DFT results

With GGA-PBEsol, we obtain for Gd3ScO [Pm-3m] (1.5 GPa) (remark: not the ground state) a lowest optical phonon at the zone centre (negative if imaginary) of 99.69 cm⁻¹.
With GGA-PBEsol, we obtain for LiZrRhGe [F-43m] (remark: without LO-TO splitting) a highest zone-center phonon frequency of 406 cm-1.
Calculations on rhombohedral barium bismuth oxide ((11-20) plane strained biaxially by +1.5%) with r2SCAN+rVV10 (remark: doubtful: the cells may differ in a second way, such as a distortion that only some of them made, so their differences needn't come from the stated change) yield an energy relative to the unstrained cell of 1.301 meV/atom.
With revTPSS, we obtain for Ti2MoC [C2/m] (remark: doubtful: it includes the strain energy of another functional's geometry) a formation energy of -0.47 eV/atom.
Calculations on In3Ge [I4/mmm] with HSE06 hybrid DFT (remark: doubtful: it relaxed to a cell whose proportions differ from the given one's by over 8%; without LO-TO splitting) yield a highest zone-center phonon frequency of 120 cm-1.
With PET-OMat-S (machine-learned potential), we obtain for PdRuGe [P63/mmc] a volume of 14.7 Å³/atom.
With SOGGA11, we obtain for Al2AsSb [R-3m] a volume of 21.1 Å³/atom.
With optB88-vdW, we obtain for CoSn2 [Fm-3m] a density of states within about 0.2 eV of the Fermi level of 0.667 states/eV per atom and a mean Fermi velocity of 4.914 10⁵ m/s.
With GGA-PBEsol, we obtain for HgZn3SeTe2S [Pm] a formation energy of -0.44 eV/atom.
Calculations on Ti6AlSn [P4/mmm] with GGA-PBEsol yield a bulk modulus of 121 GPa.
With GGA-PBEsol, we obtain for TaRhPdAg [Pmmm] a lowest optical phonon at the zone centre (negative if imaginary) of 91.89 cm⁻¹.
With GGA-PBEsol, we obtain for Cs6OTe2 [P-3m1] a bulk modulus of 14 GPa.
With HSE06 hybrid DFT, we obtain for TiPd [P4/nmm] a mean Fermi velocity of 3.760 10⁵ m/s.
With GGA-PBEsol, we obtain for TaVSe5 [P-1] a volume of 21.1 Å³/atom.
Calculations on SrAg2GeS4 [I222] with r2SCAN meta-GGA yield a transverse speed of sound in a polycrystal of 1.990 km/s and an elastic Debye temperature of 234.9 K.
With r2SCAN meta-GGA, we obtain for YAuC2 [Amm2] a formation energy of 0.15 eV/atom.
Calculations on W3MoO8 [Pmm2] with r2SCAN+D3(BJ) yield a hole mass (harmonic mean over directions) of 0.491 m_e and a highest zone-centre vibration of the computed cell of 740.5 cm⁻¹.
With GGA-PBEsol, we obtain for Sr4Zn2SbAsBi2 [Cm] a volume of 31.2 Å³/atom.
With SevenNet-l3i5 (machine-learned potential), we obtain for Ta4Mo3 [P6/mmm] a volume of 17.7 Å³/atom.
Calculations on SrLi2SiTe4 [I-42m] ((001) plane strained biaxially by +1.6%) with MACE-MPA-0 (machine-learned potential) yield a volume of 30.5 Å³/atom.
With DFT-LDA, we obtain for Ag5Sn [R32] a lowest optical phonon at the zone centre (negative if imaginary) of 70.02 cm⁻¹.
With r2SCAN+rVV10, we obtain for ReSSe [P-3m1] a density of 8.804 g/cm³, a mean distance to the nearest neighbour of 2.439 Å, a lattice constant a of 3.120 Å, a lattice constant c of 13.30 Å and a mean distance from the Re site to its 6 nearest neighbours of 2.476 Å.
With r2SCAN meta-GGA, we obtain for Ga4PSb3 [R3m] a formation energy of -0.24 eV/atom.
With r2SCAN meta-GGA, we obtain for Cs3KAu2Bi2 [Pm] a mean distance from Cs to its 2 nearest neighbours of 3.686 Å and a mean distance from K to its 2 nearest neighbours of 3.541 Å.